[HSE06] luzonite-type GaIn3As4 (space group P-43m, No. 215), Ga vacancy defect: charge-state transition level (3+/+) referenced to the VBM = 0.10 eV, charge-state transition level (3+/+) under the CBM = 0.48 eV, charge-state transition level (+/0) referenced to the VBM = 0.58 eV, charge-state transition level (+/0) under the CBM = 0.00 eV